First-principles data

compound	symmetry	case	functional	remark	Voronoi atomic spin population ρ [electrons]
HfO2	#29	interstitial hydrogen atom neighboring substitutional strontium on the hafnium site, charge 0, spin 1/2, about C1 symmetry, nucleus: Hf with 7 O at 2.01 to 2.32 Å, 2.09 Å from the atom with the most spin	r²SCAN on HSE06 geometries	this charge is never the stable one; the electron may be partly the host's own	-0.010
4H-SiC	P63mc	Cl on C's site next to N on C's site, 4H polytype, charge +1, spin 1/2, on the hexagonal site of C and the hexagonal site of C, about C1 symmetry, nucleus: C with 4 Si at 1.87 to 1.89 Å, 4.36 Å from the atom with the most spin	r²SCAN on HSE06 geometries	-	0.013